Calculated properties

r2SCAN on HSE06 geometries gives Cd on Ga's site next to Fe on Ga's site in wurtzite GaN (P63mc) (charge -1, spin 5/2, about Cs symmetry, nucleus: Ga with 4 N at 1.94 to 1.95 Å, 3.17 Å from the atom with the most spin, mean of 2 alike, the higher in isotropic coupling's size of 2 such) (remark: the isotropic part lacks core polarization; in a test radical the isotropic part was over 25% off the all-electron value) an isotropic hyperfine parameter a(⁶⁹Ga) of 7.48 MHz and a ⁶⁹Ga anisotropic hyperfine parameter b (A∥ = a + 2b) of 0.90 MHz.
r2SCAN on HSE06 geometries predicts that the B_{Ga}–O_{As} complex in zinc-blende GaAs (F-43m) (charge 0, spin 1/2, about C3v symmetry, nucleus: Ga with 4 As at 2.45 to 2.46 Å, 6.51 Å from the atom with the most spin, mean of 3 alike) (remark: this charge is never the stable one; the isotropic part lacks core polarization; in a test radical the isotropic part was over 25% off the all-electron value) has an isotropic hyperfine parameter a(⁶⁹Ga) of 24.4 MHz and a ⁶⁹Ga anisotropic hyperfine parameter b (A∥ = a + 2b) of 0.58 MHz.